{"formula": "V4Cr2Mn3", "sg": "P-3m1", "case": "(0001) surface, 14.9 Å film", "xc": "WC", "electronic density of states near the Fermi level (within about 0.2 eV) [states/eV per atom]": 0.851}